DFT results

Within HSE06, the (Si_C–Mg_C) defect complex in cubic diamond (C) (charge -1, spin 1/2, about Cs symmetry, nucleus: C with 4 C at 1.52 to 1.55 Å, 4.33 Å from the atom with the most spin) is found to have an isotropic ¹³C hyperfine coupling a of 18.3 MHz, an axial ¹³C hyperfine coupling b (A∥ = a + 2b) of 1.15 MHz, a net spin on the atom (in its Voronoi cell) of 0.012 electrons, a net s spin on the atom (in its PAW sphere) of 0.002 electrons and a net p spin on the atom (in its PAW sphere) of 0.004 electrons.
The (O_C–Ge_Si) defect complex in 4H-SiC (4H polytype, charge +1, spin 1/2, on the hexagonal site of C and the quasi-cubic site of Si, about Cs symmetry, nucleus: C with 4 Si at 1.87 to 1.89 Å, 4.64 Å from the atom with the most spin) was studied in r2SCAN on HSE06 geometries (remark: in a test radical the isotropic part was over 25% off the all-electron value), where its isotropic ¹³C hyperfine coupling a equals 19.0 MHz and its axial ¹³C hyperfine coupling b (A∥ = a + 2b) equals 1.75 MHz.